{"compound": "AlSeCl7", "space_group": "#1", "system": "at 6 GPa", "method": "r2SCAN+D3(BJ)", "lowest zone-center optical phonon frequency (negative if imaginary) [cm^-1]": 70.33}
{"compound": "C38-type AlMnGe", "system": "(110)-plane biaxial strain: +2%", "observed": "unstrained AlMnGe (Cu2Sb type, P4/nmm): saturation moment per atom 0.567 μB", "method": "OFR2", "total magnetic moment per atom [μB/atom]": 0.74}